Calculated properties

bare (111)-oriented iridium surface, surface Ir atom (bonded to 9 Ir, and to C and Al of the adsorbate; 0.2 Å above the adsorbate-free surface's top heavy atom) beside intact adsorbed AlMe2(OiPr), surface coverage 0.98 nm⁻² | r2SCAN on r2SCAN+rVV10 geometries (remark: partly dissociated, with a bond stretched by over 18%) | Bader charge of Ir (ground state): -0.17 e | Bader charge of Ir (with the core hole, counting its charge): -0.30 e